Computed values

* the aqueous reaction H2O + Sn(OH)3(OSnF(OH)2) → SnF(OH)3 + Sn(OH)4, undissociated molecules at 1 mol/L in pure water, no explicit solvent: r2SCAN-D4/SMD//B3LYP-D4 (remark: checked against only a few measurements) reaction Gibbs energy Δ_rG at 25 °C -6.5 kJ/mol
* hydroxylated monoclinic ZrO2(-111) with 4.5 bridging OH nm⁻², tetrakis(dimethylamido)hafnium adsorbed on a full inhibitor layer of butanethiol (bound by BuSH + OH* → C4H9S* + H2O; 3.0 per nm²), lateral cell area 1.33 nm², under 10 Pa of gas: transition-state theory on r2SCAN+rVV10 (remark: not checked against measurements; with estimated vibrations) log10 of the equilibrium site occupancy (fraction of sites) by the intact molecule at 250 °C, neglecting reactions -6.4
* low-density non-crystalline InGaZnO4 (mass density 5.53 g/cm³), O atom (of a hydroxyl; neighbours Ga at 1.90 Å (which has 4 O), Ga at 1.97 Å (6 O); H at 1.021 Å; 1.02 Å from the defect) at interstitial H (charge -1; as a hydroxyl; nearest metals Ga at 2.4 Å, Ga at 2.5 Å, Zn at 2.5 Å, Zn at 2.7 Å and In at 2.9 Å): HSE06 on r2SCAN geometries (remark: such values missed their lab check; a learned potential made the glass; metals trap two of the electrons, and in HSE06 such forms are almost never as stable as charge +1; includes a lasting rearrangement of the glass) ¹⁷O NMR quadrupolar coupling parameter C_Q 7.24 MHz, η_Q 0.10
* isolated neutral Kr–Ba diatomic system, lowest-lying state found, measured from the free-atom dissociation limit: scalar-relativistic PBE0 (remark: not checked against measurements) two-body interaction energy at 0.8 Å separation 600.6 eV, two-body interaction energy at 0.9 Å separation 386.6 eV, two-body interaction energy at 1 Å separation 261.3 eV, two-body interaction energy at 1.1 Å separation 182.3 eV, two-body interaction energy at 1.2 Å separation 129.3 eV, two-body interaction energy at 1.3 Å separation 92.32 eV
* gas-phase reaction CuCl(N2) → CuCl + N2: r2SCAN-D4//PBE0-D3(BJ) (remark: this method missed its lab check) ΔH_diss(298 K) of the bond 144.3 kJ/mol
* adsorbate-free (111) surface of CoSi2 with Si/Co/Si as its top three atomic layers, N atom (in C2H6N; bonded to 2 C, and to Si of the surface) of reacted Ta(NMe2)5 (split into C8H24N4Ta (on Co and Si) and C2H6N (on Si)), adsorption density 0.91 nm⁻²: RPBE ΔSCF on r2SCAN+rVV10 geometries (remark: not checked against measurements; other products may be lower) shift in nitrogen 1s binding energy from the mean value for inequivalent nitrogen atoms bonded to 2 C and Ta in gaseous pentakis(dimethylamino)tantalum, after addition of the adsorbate-free surface's work function 0.28 eV
* gaseous Ge(CH2tBu)Cl3⁺, doublet, cation of: trichloro(neopentyl)germane: ωB97X-D3(BJ) (remark: the ion is at best metastable) Hirshfeld charge of the germanium atom 0.48 e, Hirshfeld charge on the neopentyl ligand 0.55 e, q_Hirshfeld per Cl atom -0.01 e, Hirshfeld spin population on the Ge atom 0.14, Hirshfeld spin population on the neopentyl ligand 0.65, Hirshfeld spin population per Cl atom 0.06
* gas-phase reaction TiCp(OMe)3 + NH3 → Ti(NH2)(OMe)3 + CpH: ωB97M-V//PBE0-D3(BJ) (remark: not checked against measurements) reaction enthalpy at 298 K 63.2 kJ/mol, Δ_rG (298 K, 1 bar) 49 kJ/mol, Δ_rG (500 K, 1 bar) 40 kJ/mol, Δ_rG (700 K, 1 bar) 31 kJ/mol
* amorphous InGaZnO_x (In/Ga/Zn molar ratio 1/3/6), O atom (bonded to 1 In, 1 Ga and 2 Zn; to 1 In, 1 Ga and 1 Zn without the defect; 3.91 Å from the defect) at interstitial H (charge -1; as a hydroxyl; nearest metals Zn at 2.4 Å, Zn at 2.4 Å, Zn at 2.6 Å, Ga at 2.7 Å and Ga at 2.8 Å): LAK on r2SCAN geometries (remark: such values missed their lab check; a learned potential made the glass; metals trap two of the electrons, and in HSE06 such forms are almost never as stable as charge +1; includes a lasting rearrangement of the glass; the sign means little, as η is near 1) ¹⁷O NMR quadrupolar coupling parameter C_Q -3.22 MHz
* OH-terminated amorphous HfO2 (6.7 OH nm⁻²), reaction O-H* + HfCp2Me2 → O-Hf(C5H5)2Me* + CH4 (HfCp2Me2 = bis(cyclopentadienyl)dimethylhafnium) at a full inhibitor layer of butanethiol (bound by BuSH + OH* → C4H9S* + H2O; 3.3 per nm²), 1.19 nm² periodic slab model: HSE06-D3(BJ)//r2SCAN+rVV10 (remark: not checked against measurements; a surface atom is drawn up, over an unknown barrier; one patch of a glass that a learned potential made; the separated products may be too high) reaction energy between isolated reactants and isolated products -0.69 eV
* hafnon (HfSiO4), vacancy-H pair (V_{O}–H_{i}), lowest-energy structure taken separately for each charge: DD-r2SCAN (remark: the supercell may bias an open shell's anisotropy; a doubtful electronic state; not checked against measurements) dΔE_f/dε for (001) in-plane biaxial strain (positive in tension), q = -2, ε_F = 0 at the VBM 40 meV/%, minimum ∂E_form/∂ε over orientations, uniaxial tension along [100] with lateral relaxation, charge state -2, Fermi level at E_v -25 meV/%, maximum strain derivative of the defect formation energy over orientations, uniaxial tension along [100], charge state -2, Fermi level at the VBM 62 meV/%
* Ge-Si bond oxidation in an aqueous medium with HO2⁻ as the oxidant (SiGe represented by a Ge(SiH3)(OH)2-SiH3 cluster), 1 further explicit water, etchant at 1 mol/L, multistep oxidation: B3LYP-D4/C-PCM (remark: this method missed its lab check; with so few waters the separated reactants lie too high, so the etchant seems too reactive; ωB97M-V's barriers for Ge and SiGe are far above those from measured etch rates) Gibbs energy change at 25 °C on going from the structure at the foot of the ωB97M-V barrier to the one at its top 33.4 kJ/mol
* methylated amorphous SiO2 (a model of SiOCH), with 2.8 Si-CH3 and 1.4 OH per nm², reaction C4H10O3P* + H* → BuPO3H2 at a full inhibitor layer of butylphosphonic acid (bound by BuPO3H2 + OH* → PC4H10O3* + H2O; 0.7 per nm²), 1.45 nm² cell: r2SCAN+rVV10 (remark: one patch of a glass that a learned potential made; the saddle may be that of another motion; the slab may have a lower form) Bader partial charge on the reacting Si atom in the transition-state structure 3.33 e, Bader partial charge on the reacting H atom in the transition-state structure 0.61 e
* amorphous InGaZnO_x (In/Ga/Zn molar ratio 2/3/1), O atom (bonded to 1 In, 2 Ga and 1 Zn; 3.75 Å from the defect) at interstitial H (charge -1; as H on metal; nearest metals Zn at 1.6 Å, Ga at 2.6 Å, Ga at 2.7 Å, Ga at 3.1 Å and Ga at 3.1 Å): HSE06 on r2SCAN geometries (remark: such values missed their lab check; a learned potential made the glass; usually not the lowest form at this charge; the sign means little, as η is near 1) ¹⁷O NMR quadrupolar coupling parameter C_Q -3.46 MHz
* pristine Ru(0001), surface Ru atom (bonded to 9 Ru, and to Ti of the adsorbate; level with the adsorbate-free surface's top heavy atom; one of 2 alike) beside the adsorbed product of the step TiCl2* → TiCl* + Cl* (earlier: TiCl4 dissociates at its bond to Cl, then the fragment gives Cl to the face), adsorption density 0.99 nm⁻²: RPBE ΔSCF on r2SCAN+rVV10 geometries (remark: its lab check passed, but had no case like this; the product may have lower forms) Ru 3d5/2 core-electron binding energy (CEBE) from E_F on a scale anchored to one measured line 279.55 eV, Ru 3d5/2 core-level shift with respect to the substrate line -0.44 eV
* Co(C5H7O2)3(cr), P21/c molecular crystal with 4 formula units in the primitive unit cell: rev-vdW-DF2 D_calc 1.515 g/cm³, unique-axis lattice constant 7.349 angstrom, lowest optic mode frequency at the Brillouin-zone centre 10 cm⁻¹